Calculated properties

Formula, Symmetry, Functional, Remark, Energy of mixing from BaLaSi2 and BaLaGe2 in the Cmcm structure [meV/atom]
Ba2La2Si3Ge, Cm, MS-B86bl, doubtful: it includes the strain energy of another functional's geometry, 5.829
orthorhombic LaBaSiGe, No. 36, PBEsol+D3(BJ), doubtful: it includes the strain energy of another functional's geometry, 8.889